Computed values

Ag3Rh3Co6Al4 in Cm, No. 8 was studied in PET-OMat-S (machine-learned potential) (remark: doubtful: the cell and its end members may not have kept one structure), where its alloy formation enthalpy from the Pm parent compounds Rh3Co3Al2 and Ag3Co3Al2 equals 82.32 meV per atom.
Ag5RhCo6Al4 in Fmm2, No. 42 was studied in PET-OMat-S (machine-learned potential) (remark: doubtful: the cell and its end members may not have kept one structure), where its alloy formation enthalpy from the Pm parent compounds Rh3Co3Al2 and Ag3Co3Al2 equals 21.77 meV per atom.